DFT results

compound & symmetry & case & theory & result \\
\hline
monoclinic S$_{2}$SnSr & Cm & - & PET-OMAD-S (machine-learned potential) & lowest zone-center optical phonon frequency (negative if imaginary) -32.16 cm-1 \\
trigonal Ag$_{2}$GaInO$_{4}$ & P$\bar{3}$m1 & - & MACE-MPA-0+D3(BJ) (machine-learned potential) & lowest zone-center optical phonon frequency (negative if imaginary) 34.59 cm-1 \\
tetragonal FeNiPt$_{2}$ & P4/mmm & uniaxial strain ε = -2.25% along [001] & EAM (force field) & lowest zone-center optical phonon frequency (negative if imaginary) 102.5 cm-1 \\
orthorhombic BrFOSn$_{2}$ & Cmme & sheared by +5.4% between the [010] and [001] axes & PBEsol & lowest zone-center optical phonon frequency (negative if imaginary) 48.21 cm-1; relative permittivity ε$_{r}$ (electronic contribution, averaged over directions) 6.455; zero-frequency electronic refractive index (directional average) 2.541 \\
rhombohedral Ge$_{4}$SSe$_{4}$Sn & R3m & +2.25% axial strain along [1$\bar{1}$00] at fixed cross-section & PET-MAD-S 1.6 (machine-learned potential) & lowest zone-center optical phonon frequency (negative if imaginary) 33.01 cm-1 \\
rhombohedral Al$_{7}$P$_{4}$Sb$_{3}$ & R3m & - & PBEsol & lowest zone-center optical phonon frequency (negative if imaginary) 33.93 cm-1 \\
monoclinic C$_{2}$H$_{2}$O$_{4}$ (oxalic acid) & P2$_{1}$/c & 1 GPa & r2SCAN+D3(BJ) & lowest zone-center optical phonon frequency (negative if imaginary) 88.78 cm-1 \\
tetragonal MgP$_{2}$Sn & I$\bar{4}$2d & - & r2SCAN & lowest zone-center optical phonon frequency (negative if imaginary) 90.46 cm-1; direction-averaged lattice contribution to the thermal conductivity at 300 K 18.96 W/mK; phonon thermal conductivity κ$_{ph}$ in the plane normal to c at 300 K 18.00 W/mK; lattice thermal conductivity in the c direction at 300 K 20.89 W/mK; direction-averaged lattice contribution to the thermal conductivity at 300 K with every element isotopically pure 20.06 W/mK \\